PBEsol predicts that BaAl2Se2Te2 in Cccm has a hole effective mass (harmonic mean over directions) of 0.654 m₀.

TASK gives 1T-PtS2 in P-3m1 a hole effective mass (harmonic mean over directions) of 1.231 m₀.

r²SCAN gives NaScAsPO7 in P1, no. 1 (remark: doubtful) a hole effective mass (harmonic mean over directions) of 3.217 m₀.

PBEsol predicts that SrCa4Bi2O2 in Pmm2, no. 25 has a hole effective mass (harmonic mean over directions) of 0.166 m₀, a Hill shear modulus of 31.70 GPa, an E_Hill of 79.14 GPa, a highest Gamma-point phonon wavenumber of the calculated cell of 420.1 cm-1, a ΔE_mix vs. P4/mmm Sr5Bi2O2 and P4/mmm Ca5Bi2O2 of 9.630 meV atom⁻¹ and a νH of 0.248.

LDA gives RbAgH2Br4 in I222, no. 23 (remark: doubtful) a hole effective mass (harmonic mean over directions) of 1.925 m₀.

r²SCAN+D3(BJ) predicts that a sheet of gallium sesquiselenide in C2/m, no. 12 (2 layers thick) has a hole effective mass (harmonic mean over directions) of 0.383 m₀.

r²SCAN gives Mg2Cd4Se5Te in Cm a hole effective mass (harmonic mean over directions) of 0.359 m₀.

r²SCAN+SOC predicts that CsNa2F3 in Immm has a hole effective mass (harmonic mean over directions) of 2.135 m₀.

r²SCAN+SOC gives Ga6PAs5 in C2, no. 5 a hole effective mass (harmonic mean over directions) of 0.125 m₀.

rVV10 gives a sheet of Sb2STe2 in Pm (1 layer) a hole effective mass (harmonic mean over directions) of 0.513 m₀.

PBEsol predicts that NbVO5 in P21/m, no. 11 has a hole effective mass (harmonic mean over directions) of 2.114 m₀, a Hill shear modulus of 47.28 GPa, an E_Hill of 126.3 GPa, a νH of 0.335 and a vL (polycrystal) of 6.825 km s⁻¹.

r²SCAN gives W4S6TeSe in Pm a hole effective mass (harmonic mean over directions) of 0.781 m₀.